At the r2SCAN level, TaAl3 (space group I4/mmm) (D022 structure, in uniaxial strain normal to (001), lateral lattice held) shows a volume strain εV in tension at ε = 1.2% of 1.2 %, a volume strain εV in tension at ε = 3% of 3.0 %, a volume strain εV in tension at ε = 6% of 6.0 %, a volume strain εV in tension at ε = 9% of 9.0 %, a volume strain εV in tension at ε = 12% of 12.0 % and a volume strain εV in tension at ε = 15% of 15.0 %.
According to r2SCAN, cubic SiC (space group F-43m) (isotropic in-plane tensile strain, (100) orientation, out-of-plane lattice spacing optimized) has a relative volume change at 24% biaxial strain of 26.1 %, a relative volume change at 26% biaxial strain of 27.7 %, a relative volume change at 28% biaxial strain of 28.0 %, a relative volume change at 30% biaxial strain of 28.2 % and a relative volume change at 32% biaxial strain of 7.5 %.
At the r2SCAN level, ordered As-for-Cu substitution (1 per 16 Cu sites) in Cu (space group Fm-3m) (charge-neutral Cu15As supercell (Im-3m) under uniaxial tensile stress along [110]) shows a volume strain εV in tension at ε = 1% of 0.3 %, a volume strain εV in tension at ε = 2.5% of 0.7 %, a volume strain εV in tension at ε = 5% of 1.2 %, a volume strain εV in tension at ε = 6.2% of 1.3 %, a volume strain εV in tension at ε = 7.5% of 1.4 % and a volume strain εV in tension at ε = 8.8% of 1.5 %.
According to r2SCAN, SrF2 (space group Fm-3m) (fluorite-type structure, in tension along [110], other stresses relaxed) (remark: past the first instability in r2SCAN) has a volume strain εV in tension at ε = 30% of 19.5 % and a volume strain εV in tension at ε = 32.5% of 21.7 %.
According to r2SCAN, IrSi (space group Pnma) (MnP-type structure, axes b < a < c, in shear on (101) along [010], other stresses relaxed) has a change in volume when sheared to 1.4% strain of 0.0 %, a change in volume when sheared to 3.5% strain of 0.1 %, a change in volume when sheared to 7% strain of 0.3 %, a change in volume when sheared to 10.5% strain of 0.8 % and a change in volume when sheared to 14% strain of 1.5 %.
According to r2SCAN, an ordered alloy with W on 1 of 16 Ru sites in Ru (space group P63/mmc) (neutral Ru15W cell of symmetry P-6m2, in tension along [0001], other stresses relaxed) has a volume strain εV in tension at ε = 1% of 0.5 %, a volume strain εV in tension at ε = 2.5% of 1.4 %, a volume strain εV in tension at ε = 5% of 2.9 %, a volume strain εV in tension at ε = 7.5% of 4.6 %, a volume strain εV in tension at ε = 10% of 6.3 % and a volume strain εV in tension at ε = 11.2% of 7.1 %.
According to r2SCAN, tetragonal TiAl (space group P4/mmm) (L1₀ structure, [110] tensile loading, all other stress components relaxed) (remark: past the first instability in r2SCAN) has a volume strain εV in tension at ε = 7.5% of 2.8 %, a volume strain εV in tension at ε = 10% of 3.4 %, a volume strain εV in tension at ε = 12.5% of 3.8 %, a volume strain εV in tension at ε = 13.9% of 4.0 %, a volume strain εV in tension at ε = 15% of 4.1 % and a volume strain εV in tension at ε = 15.6% of 4.1 %.
At the r2SCAN level, cubic CoAl (space group Pm-3m) (isotropic in-plane tensile strain, (100) orientation, out-of-plane lattice spacing optimized) (remark: run without spin, though a magnetic state lies lower at the highest stress; past the first instability in r2SCAN) shows a relative volume change at 18% biaxial strain of 28.9 %, a relative volume change at 20% biaxial strain of 32.2 %, a relative volume change at 22% biaxial strain of 35.1 % and a relative volume change at 24% biaxial strain of 37.9 %.
According to r2SCAN, ordered B-for-Al substitution (1 per 4 Al sites) in AlN (space group P6_3mc) (wurtzite structure, neutral Al3BN4 cell of symmetry Cm, B fills whole (0001) planes, in tension along [0001], other stresses relaxed) (remark: the cell distorts with no load, and only one orientation of that was followed; B has broken a bond, so the cell is no longer wurtzite) has a volume strain εV in tension at ε = 1% of 0.6 %, a volume strain εV in tension at ε = 2.5% of 1.5 %, a volume strain εV in tension at ε = 5% of 3.2 %, a volume strain εV in tension at ε = 7.5% of 4.9 %, a volume strain εV in tension at ε = 10% of 6.7 % and a volume strain εV in tension at ε = 12.5% of 8.5 %.
According to r²SCAN+rVV10, BN (space group P63/mmc) (layered hexagonal structure, in shear on (0001) along [2-1-10], other stresses relaxed) has a change in volume when sheared to 1.4% strain of 0.0 %, a change in volume when sheared to 3.5% strain of 0.1 %, a change in volume when sheared to 7% strain of 0.4 %, a change in volume when sheared to 8.8% strain of 0.5 %, a change in volume when sheared to 10.5% strain of 0.7 % and a change in volume when sheared to 12.2% strain of 0.9 %.
At the r2SCAN level, cubic InAs (space group F-43m) ([100] compression with full transverse and shear relaxation) shows a relative volume change at 0.8% compressive strain of -0.2 %, a relative volume change at 2% compressive strain of -0.6 %, a relative volume change at 4% compressive strain of -1.1 %, a relative volume change at 6% compressive strain of -1.7 %, a relative volume change at 8% compressive strain of -2.2 % and a relative volume change at 10% compressive strain of -2.8 %.
At the r2SCAN level, CuAl2 (space group I4/mcm) (C16 structure, in tension along [100], other stresses relaxed) shows a volume strain εV in tension at ε = 1% of 0.5 %, a volume strain εV in tension at ε = 2.5% of 1.2 %, a volume strain εV in tension at ε = 5% of 2.3 %, a volume strain εV in tension at ε = 7.5% of 3.6 %, a volume strain εV in tension at ε = 8.1% of 3.8 % and a volume strain εV in tension at ε = 8.8% of 4.0 %.
According to r²SCAN+rVV10, rhombohedral Sb2Te3 (space group R-3m) (tetradymite structure, tensile strain along [10-10], remaining stress components zero) has a volume strain εV in tension at ε = 1% of 0.4 %, a volume strain εV in tension at ε = 2.5% of 0.9 % and a volume strain εV in tension at ε = 5% of 1.5 %.
According to r2SCAN, hexagonal TiB2 (space group P6/mmm) (structure type AlB2, shear plane (0001), shear direction [1-100], other σij = 0) has a change in volume when sheared to 1.4% strain of 0.0 %, a change in volume when sheared to 3.5% strain of 0.1 %, a change in volume when sheared to 7% strain of 0.6 %, a change in volume when sheared to 10.5% strain of 1.4 %, a change in volume when sheared to 14% strain of 2.4 % and a change in volume when sheared to 17.5% strain of 3.6 %.
According to r2SCAN, hexagonal ZrB2 (space group P6/mmm) (AlB2 structure, under uniaxial tensile stress along [0001]) has a volume strain εV in tension at ε = 1% of 0.6 %, a volume strain εV in tension at ε = 2.5% of 1.6 %, a volume strain εV in tension at ε = 5% of 3.2 %, a volume strain εV in tension at ε = 7.5% of 4.9 %, a volume strain εV in tension at ε = 10% of 6.6 % and a volume strain εV in tension at ε = 12.5% of 8.4 %.
At the r2SCAN level, ordered Ga-for-Mo substitution (1 per 16 Mo sites) in Mo (space group Im-3m) (Mo15Ga (Pm-3m), neutral cell, [100] uniaxial tension with lateral and shear stresses relaxed) shows a volume strain εV in tension at ε = 1% of 0.4 %, a volume strain εV in tension at ε = 2.5% of 1.1 %, a volume strain εV in tension at ε = 5% of 2.2 %, a volume strain εV in tension at ε = 7.5% of 3.2 %, a volume strain εV in tension at ε = 10% of 4.0 % and a volume strain εV in tension at ε = 12.5% of 4.5 %.